Simulation summary

Task: estimate the DFT-r2SCAN result for interstitial F at the metastable form of the coincidence interface of C54 TiSi2(001) with N-terminated TiN(111) (one solute per 1.38 nm² of interface, 7:19 surface-cell match, rotation angle 4.2°, TiN under -3.1% and -3.6% in-plane strain, a shortest, c longest) (remark: not checked against measurements; an idealized interface, with no sites tried inside the TiN; the clean interface may be only metastable; the fracture surfaces are metastable; the host has moments that may be an artifact; the conductor would break within itself first).
Answer: free-surface segregation energy from an interstitial site in bulk TiSi2 (negative if bound) (solute on the TiSi2 fracture surface) -5.86 eV